DFT results

a Si dangling bond (backed by three Si) near the interface of HfSiO4 on Si(001), 0.6 Å into the Si from interface 1, the upper (001) face of Si against HfSiO4, total charge +1, reaction: Si-H + H on an anion → bare Si + H2 by r²SCAN (remark: one path at one site in one model; the H2 is bound to the site; the same calculation in HSE06 missed its lab check) => energy of the transition state relative to the neutral dangling bond alone, H2 in the gas and a hole at the valence edge of Si 0.22 eV, energy of the final state relative to the neutral dangling bond alone, H2 in the gas and a hole at the valence edge of Si 0.14 eV